Simulation summary

[DFT-HSE06] Ga4As3N (Pm-3m): density of states within about 0.4 eV of the Fermi level = 0.377 states/eV per atom